At the r2SCAN+rVV10 level, (2,4-dimethylpentadienyl)(ethylcyclopentadienyl)ruthenium adsorbed on a full inhibitor layer of (dimethylamino)trimethylsilane (bound by SiMe3(NMe2) + H* → SiC3H9* + C2H7N; 0.7 per nm²) on methylated amorphous SiO2 (a model of SiOCH), with 2.8 Si-CH3 and 1.4 OH per nm² (1.45 nm² cell) (remark: one patch of a glass that a learned potential made; the slab may have a lower form) shows a shortest Ru–H distance between the molecule and the surface (Ru in the molecule, H in the surface) of 3.08 angstrom, a vertical position of the precursor's Ru atom relative to the topmost non-hydrogen atom of the unperturbed layer, positive above of 0.2 angstrom and a q_Bader of the adsorbed molecule of 0.02 e.